Task: estimate the HSE06 result for ordered In0.25Al0.75P0.5Sb0.25As0.25 [Cm] (remark: doubtful: it includes the strain energy of another functional's geometry).
Answer: energy of mixing ΔE_mix (reference states: InAl3P2As2 and InAl3P2Sb2, both in space group Cm) 0.464 meV atom⁻¹